HSE06 predicts that the (100) face of monoclinic Ba$_2$ThAg$_2$Se$_5$ (space group C2/m, No. 12) (12.7 Å slab) has an ionization potential (IP) of 4.95 eV.

LDA gives the (101) face of tetragonal rubidium calcium chloride (space group P4/mbm, No. 127) (4.4 Å slab) an electron affinity χ of 1.93 eV.

HSE06 predicts that the (101) face of tetragonal Sc$_5$RuAu$_4$ (space group P4/mmm, No. 123) (12.9 Å slab) has a WF of 3.62 eV.

r²SCAN gives tetragonal Ir$_4$Rh$_5$ (space group I4/mmm, No. 139) a N(E) within ~0.4 eV of E$_F$ of 1.094 states/eV per atom.

MVS gives a two-dimensional crystal of monoclinic In$_3$GaTeSe$_3$ (space group Pm, No. 6) (thickness 1 layer) (remark: doubtful) a hole effective mass m$_h$* harmonically averaged over directions of 5.491 m_e.

r²SCAN predicts that the (101) face of tetragonal U$_2$N$_2$Te (space group I4/mmm, No. 139) (3.7 Å slab) (remark: doubtful: it includes the strain energy of another functional's geometry) has a surface energy of 1.08 J/m².

r2SCAN+D3(BJ) predicts that a (010) film of Al2BAs3 (about 11 Å thick (on the ordered crystal's own axes), with P for the outermost As) has an ionization potential (IP) of 4.90 eV.

r²SCAN gives Hf11CdSi8 (space group I4/m) a N(E) within ~0.4 eV of E$_F$ of 0.479 states/eV per atom.

HSE06 predicts that a two-dimensional crystal of Ta$_5$Te$_2$ has a N(E) within ~0.4 eV of E$_F$ of 0.475 states/eV per atom.

r²SCAN predicts that tetragonal RhPd$_6$Ni (space group P4/mmm, No. 123) has a N(E) within ~0.4 eV of E$_F$ of 1.158 states/eV per atom, an electron spin polarization in an energy window around E$_F$ of -50.87 % and a maximum atom-resolved spin moment of 1.211 μ_B.

r²SCAN predicts that neutral antisite Pd on the Si sublattice (PdSi) in triclinic Pd$_8$Si$_2$P (space group P$\bar{1}$, No. 2) (33 atoms/cell) has a mean radial displacement of the defect's first coordination shell (positive outward) of 0.133 angstrom and a largest atomic shift in the host crystal of 0.372 angstrom.

HSE06 gives the (010) surface of RuNi5 (space group Pmmn) (11.2 Å film) (remark: doubtful: it includes the strain energy of another functional's geometry) a surface energy of 1.78 J/m².

r2SCAN+SOC predicts that a P substitutional on C (PC) (site 3 of 8) in rhombohedral ordered Ta$_{0.5}$Nb$_{0.5}$C (space group R3m, No. 160) (doped with 4.17% phosphorus) has a N(E) within ~0.4 eV of E$_F$ of 0.331 states/eV per atom.

HSE06 predicts that a neutral Al vacancy (next to 6 Al, 2 Pt, 4 Rh and 2 Ru) in RuRhPtAl3 (space group Amm2) (24-atom cell, from the pure elements) (remark: doubtful: it includes the strain energy of another functional's geometry) has a formation energy E$_f$ of 3.16 eV.

AM05 gives a Hf substitutional on Mg (HfMg) in B4 magnesium selenide (substituted fraction x = 1/24) (remark: doubtful: it includes the strain energy of another functional's geometry) a substitutional energy of 3.17 eV.

HSE06 predicts that the (100) face of orthorhombic ThCrS$_3$ (space group Pnma, No. 62) (10.6 Å slab) (remark: not the ground state) has a maximum atom-resolved spin moment of 3.381 μ_B.